Simulation summary

crystal	space group	system	functional	remark	result
gaseous AsMe2Cl	-	-	PBE0-D3(BJ)	-	magnitude of the dipole moment 2.72 D; HOMO energy, E_HOMO -7.18 eV; calculated H-L gap 6.30 eV; ZPE 197.2 kJ mol⁻¹; standard molar entropy S°_m(298 K) 342 J/(mol K); harmonic frequency of the strongest IR band 388 1/cm
gas-phase protolysis MoH2Cp2 + HCl → MoHCp2Cl + H2	-	-	PBE0-D3(BJ)//ωB97X-D3(BJ)	the same calculation in ωB97M-V missed its lab check on transition metals' reaction enthalpies	enthalpy of reaction at 298 K -46.6 kJ mol⁻¹
NH2- and H-passivated Si(100)-(2×1) with one of each on every dimer and the NH2 groups lined up on a single side of the row	-	reaction BuSH → SBu* + H* (by S-H scission, opening one of the surface's Si-Si bonds; BuSH = butanethiol), 1.18 nm² cell	optB88-vdW//r2SCAN+rVV10	r2SCAN+rVV10 missed its lab check on barriers	energy barrier with respect to the adsorbed state 1.54 eV; apparent activation energy relative to the separated reactants 0.88 eV
TaN/o-ZrO2/TaN stack in short circuit ((001)-oriented Pca2_1 film, N-terminated (111) electrodes)	-	8 cation planes thick, rock-salt TaN strained to fit the film, abrupt single-domain model, polarization counted from cubic fluorite, polarity named as it started, planes counted from the interface that the polarization points away from	r2SCAN+rVV10	not checked against measurements; the film didn't stay uniform, so its phase and any polarization are only the starting ones; an electrode reconstructed	average Bader charge of the cations in cation plane 7 2.68 e; average Bader charge of the cations in cation plane 8 2.59 e
Ti80Si20 with an amorphous structure	-	melt-quenched	GGA-PBEsol	a learned potential made the glass	volumetric mass density 4.57 g/cm^3
substrate-free ZrO2 film 8 cation layers thick, cut parallel to the (100) plane of the tetragonal P42/nmc crystal	-	indexed on a 3.6 × 3.6 × 5.2 Å cell, with 3 × (O added as a peroxide) on each face per 37 Å² cell	r2SCAN+rVV10	not checked against measurements; it may have no barrier to the lower form; only metastable	interlayer relaxation between cation layers 1 and 2 relative to the bulk (numbered from the surface, averaged over both faces) 5.6 %; interlayer relaxation between cation layers 2 and 3 relative to the bulk (numbered from the surface, averaged over both faces) -1.4 %; interlayer relaxation between cation layers 3 and 4 relative to the bulk (numbered from the surface, averaged over both faces) 0.2 %; interlayer relaxation between cation layers 4 and 5 relative to the bulk (numbered from the surface, averaged over both faces) 0.3 %
gaseous Al(SiH3)2	-	name: bis(silyl)aluminium	ωB97X-D3(BJ)	-	q_Hirshfeld(Al) 0.23 e; Hirshfeld charge on each silyl ligand -0.11 e; Hirshfeld ρ_s(Al) 0.73; Hirshfeld spin population on each silyl ligand 0.13
bare Mo(110) slab	-	benzenethiol adsorbed, 1.12 nm² cell	RPBE//r2SCAN+rVV10	not checked against measurements	molecular adsorption energy (negative if bound) -1.41 eV
gas-phase ion-pair formation e⁻ + Zr(CH2SiMe3)Cl3 → Zr(CH2SiMe3)Cl2⁺ (rearranged) + Cl⁻ + e⁻	-	-	ωB97M-V//ωB97X-D3(BJ)	not checked against measurements	thermochemical onset at 0 K 7.47 eV
thermal ALD of Rh on Rh(111) from Rh(MeCp)(chd), then NH3	-	doses: 10 Pa for 2 s then 100 Pa for 10 s, with 5 s purges, chd: 1,3-cyclohexadiene	a mean-field microkinetic model on r2SCAN+rVV10//rev-vdW-DF2 (worse than guessing on published processes)	this model missed its lab check; the model has no sink for the precursor's carbon, so any that stays limits growth; the slab's lower magnetic state isn't used; no growth of Rh, with solid C favoured; that may be false, as this functional puts deposition too far uphill	net GPC (Rh, 100 °C) 0.00 atoms/nm²; net GPC (Rh, 200 °C) 0.00 atoms/nm²; net GPC (Rh, 300 °C) 0.00 atoms/nm²
α-cristobalite SiO2(101) at a coverage of 4.9 NH2 nm⁻²	-	band of the C-H stretch of CH2 bonded to C and N (mixed with the antisymmetric C-H stretch of CH3 bonded to C; the higher in wavenumber of 2 such; one mode per cell) at the reacting site after the step N-H* + Hf(NEtMe)4 → N-Hf(NEtMe)3* + HNEtMe, 1.6 nm² cell	r2SCAN+rVV10	not checked against measurements; one of several forms of this termination; the product may have lower forms	absolute IR intensity A per cell (E-field perpendicular to the surface) 5.2 km/mol
cubic STO	Pm-3m	W_Ti defect	DD-RSH-CAM	a charge may not be stable	PL FWHM (300 K, hole capture, initial charge +1) 0.78 eV
gaseous BBr⁻	-	doublet, anion of: boron monobromide	ωB97X-D3(BJ)	-	energy of zero-point vibrations 0.025 eV; ω_e 396 1/cm
HN(CH3)2(ads) → N(CH3)2(ads) + H(ads) on Si-terminated PtSi(011) (axes b < a < c)	-	-	harmonic transition-state theory on RPBE//rev-vdW-DF2	-	log10 k_fwd (s⁻¹) at 200 °C 5.3; log10 k_fwd (s⁻¹) at 300 °C 6.6; log10 k_fwd (s⁻¹) at 400 °C 7.6; log10(k_rev/s⁻¹) at 300 °C, per site at unit coverages 0.3; log10 of the reactive sticking coefficient at 300 °C -3.6
clean TiN(100)	-	reaction Mo(NtBu)2(NMe2)2 → Mo(NtBu)2(NMe2)* + NMe2* (Mo(NtBu)2(NMe2)2 = bis(tert-butylimido)bis(dimethylamido)molybdenum) at a full inhibitor layer of pyridine (bound by pyridine → C5H4N* + ½ H2; 4.5 per nm²), less one molecule per cell,, 1.78 nm² cell, gas at 10 Pa	transition-state theory on r2SCAN+rVV10	not checked against measurements; a product has no bond to the surface, and might desorb; from a constrained structure, not a true saddle; the product can fall back, so it assumes a further step that takes 1 s; with estimated vibrations	log10(r_net / s⁻¹) per site at 150 °C, competing reactions neglected -22.8; log10(r_net / s⁻¹) per site at 250 °C, competing reactions neglected -22.1; log10(r_net / s⁻¹) per site at 350 °C, competing reactions neglected -21.6
InGaZnO4 (amorphous, low density, 4.75 g/cm³)	-	O atom (of a hydroxyl; neighbours Zn at 2.03 Å (which has 4 O), Zn at 2.09 Å (4 O), In at 2.15 Å (5 O); H at 0.980 Å; 0.98 Å from the defect) at interstitial H (charge +1; as a hydroxyl; nearest metals Zn at 2.4 Å, In at 2.5 Å, Zn at 2.8 Å, Zn at 2.9 Å and Ga at 3.2 Å)	r²SCAN	such values missed their lab check; a learned potential made the glass; includes a lasting rearrangement of the glass	electric quadrupole coupling constant C_Q of the O-17 nucleus -5.19 MHz; η_Q 0.77
acid dissociation [RuO2F(OH)(H2O)] ⇌ [RuO2F(OH)2]⁻ + H⁺ in water	-	-	PBE0-D3(BJ)/SMD//B3LYP-D4 with 12 explicit outer waters	the same calculation in ωB97M-V/SMD missed its lab check; the method's mean absolute error on like measurements is 2.2 log units; a closed shell was kept, though an open one is lower	pK_a at 25 °C 3.5
surface dissociation step CH3N(CH)CCH2* + * → CH3N(CH)CCH* + H* on Al/Co-terminated CoAl(110)	-	-	optB88-vdW//rev-vdW-DF2	the same calculation in rev-vdW-DF2 missed its lab check	activation energy from the adsorbed reactant 0.34 eV
C54 TiSi2(001) roughened by 0.5 monolayer of its own atoms on random lattice sites	-	mean of 2 samples, 157 Å² surface cell, with a the shortest axis and c the longest	r2SCAN + Boltzmann transport	this method missed its lab check on pure metals; the bare face reconstructs in this cell	diffuse scattering fraction 1 - p (0 for specular scattering) 0.774; (ρ_film − ρ_0)·t/2 for a thick film with two identical surfaces, averaged over current directions 12.72 μΩ cm nm; Δρ·d per surface, thick-film limit, I ∥ [100] 14.74 μΩ cm nm; Δρ·d per surface, thick-film limit, I ∥ [010] 10.69 μΩ cm nm
wurtzite GaN with Zn on 8.33% of the cation sites and Si on 8.33% of the cation sites	-	(0001) film at -2% biaxial strain, one quasi-random Ga40Zn4Si4N48 cell	r2SCAN+rVV10	-	effective coordination number (ECN) of N 3.8; mean bond length around N 1.904 Å
bare Ru(0001) slab	-	reaction HfI4 → HfI3* + I* at a full inhibitor layer of butylphosphonic acid (bound by BuPO3H2 → PC4H10O3* + ½ H2; 5.7 per nm²), less one molecule per cell,, 1.57 nm² cell, gas at 10 Pa	transition-state theory on optB88-vdW//r2SCAN+rVV10	not checked against measurements; from a constrained structure, not a true saddle; includes a rearrangement of the surface; the inhibitors move aside, over an unknown barrier; the reference layer relaxed to a lower form; the top may be a constrained point on the way into the layer; with estimated vibrations	log10 of the forward rate constant from the adsorbed state (s⁻¹) at 250 °C -10.1
gas-phase reaction NiBr2 → NiBr + Br	-	-	a collision-limit estimate on ωB97M(2)//PBE0-D3(BJ)	not checked against measurements	log₁₀ of the upper-bound high-pressure-limit rate coefficient in s⁻¹ at 200 °C -15.6; log₁₀ of the upper-bound high-pressure-limit rate coefficient in s⁻¹ at 300 °C -10.0; log₁₀ of the upper-bound high-pressure-limit rate coefficient in s⁻¹ at 400 °C -6.1
Al-terminated D513 Ni2Al3(10-10) with a flat, clean surface	-	primitive surface cell	r2SCAN + Boltzmann transport	this method missed its lab check on pure metals	diffuse scattering fraction 1 - p (0 for specular scattering) 0.277; (ρ_film − ρ_0)·t/2 for a thick film with two identical surfaces, averaged over current directions 8.59 μΩ cm nm; Δρ·d per surface, thick-film limit, I ∥ [1-210] 3.44 μΩ cm nm; Δρ·d per surface, thick-film limit, I ∥ [0001] 13.74 μΩ cm nm; diffuse scattering fraction 1 - p before relaxation (0 for specular scattering) 0.219; fully diffuse value of one surface's contribution to (ρ − ρ_0)d in a thick film 31.02 μΩ cm nm
gas-phase reaction SiH2(CO) → SiH2 + CO	-	-	a collision-limit estimate on ωB97M(2)//PBE0-D3(BJ)	not checked against measurements	log₁₀ of the upper-bound high-pressure-limit rate coefficient in s⁻¹ at 200 °C 6.3; log₁₀ of the upper-bound high-pressure-limit rate coefficient in s⁻¹ at 300 °C 8.1; log₁₀ of the upper-bound high-pressure-limit rate coefficient in s⁻¹ at 400 °C 9.3